Calculations on a (110) film of HfAuCuIn (about 9 Å thick) with vdW-DF3-opt1 yield a work function of 4.69 eV.